DFT results

crystal  symmetry  method  result
V2Co2Ir2ZnAl  #115  r2SCAN meta-GGA  DOS at EF with SOC 0.68 per eV per atom; E_coh with spin-orbit coupling 5.04 eV atom⁻¹
PtGaAl  F-43m  r2SCAN meta-GGA  DOS at EF with SOC 0.37 per eV per atom